Simulation summary

Calculations on a 3-atom Ta cluster on monolayer MoSe2 (lowest heaped or upright form) with r2SCAN+rVV10 yield a smallest Ta-Ta separation within the cluster of 2.53 angstrom, a shortest distance to a surface Se atom of 2.43 angstrom, an overall charge state of the cluster from Bader charge analysis of 1.48 e, a cluster net spin magnetic moment from Hirshfeld analysis of 1.0 Bohr magnetons and an adhesion energy relative to the free cluster frozen in its supported geometry (positive = bound) of 3.67 eV.